First-principles data

LDA gives ordered Sn1.5Ge1.5Cl8 in P1 (remark: doubtful: it includes the strain energy of another functional's geometry) an excess enthalpy over a mechanical mixture of P21/c Sn3Cl8 and P21/c Ge3Cl8 of 6.728 meV per atom.